Computed values

Calculations on the Ca_Ga–Si_Ga pair in β-Ga2O3 in C2/m (charge +1, spin 1/2, on the Ga site with 4 O at a mean 1.84 Å and the Ga site with 6 O at a mean 2.00 Å, about C1 symmetry, nucleus: O with 3 Ga at 1.86 to 1.97 Å, 2.71 Å from the atom with the most spin) with PBEsol on HSE06 geometries yield an isotropic ¹⁷O hyperfine coupling a of -6.54 MHz, an axial ¹⁷O hyperfine coupling b (A∥ = a + 2b) of -12.5 MHz, a quadrupole coupling eQVzz/h of ¹⁷O of 6.03 MHz and a net spin on the atom (in its Voronoi cell) of 0.078 electrons.
Calculations on the Sc_Mg–V_Mg pair in rock-salt MgO (charge +1, spin 1, about C2v symmetry, nucleus: O with 6 Mg at 2.08 to 2.14 Å, 2.94 Å from the atom with the most spin, mean of 4 alike) with DD-PBE0 on HSE06 geometries (remark: HSE06, which gave the structure, may spread the hole too far) yield an isotropic ¹⁷O hyperfine coupling a of -1.26 MHz, an axial ¹⁷O hyperfine coupling b (A∥ = a + 2b) of -2.21 MHz, a quadrupole coupling eQVzz/h of ¹⁷O of -0.68 MHz and a net spin on the atom (in its Voronoi cell) of 0.023 electrons.
Calculations on the point defect Cd_Hf in monoclinic HfO2 in P2_1/c (charge -1, spin 1/2, about C1 symmetry, nucleus: O with 3 Hf at 2.07 to 2.15 Å, 2.39 Å from the atom with the most spin) with PBEsol on HSE06 geometries (remark: this charge is never the stable one) yield an isotropic ¹⁷O hyperfine coupling a of -20.6 MHz, an axial ¹⁷O hyperfine coupling b (A∥ = a + 2b) of -33.2 MHz, a quadrupole coupling eQVzz/h of ¹⁷O of -2.94 MHz and a net spin on the atom (in its Voronoi cell) of 0.213 electrons.
Calculations on the Al_In–N_O pair in bixbyite In2O3 (charge 0, spin 1/2, on the In site with 6 O at a mean 2.18 Å, about C1 symmetry, nucleus: O with 4 In at 2.16 to 2.24 Å, 2.97 Å from the atom with the most spin) with DD-PBE0 on HSE06 geometries yield an isotropic ¹⁷O hyperfine coupling a of -3.81 MHz, an axial ¹⁷O hyperfine coupling b (A∥ = a + 2b) of -4.60 MHz, a quadrupole coupling eQVzz/h of ¹⁷O of 2.11 MHz and a net spin on the atom (in its Voronoi cell) of 0.023 electrons.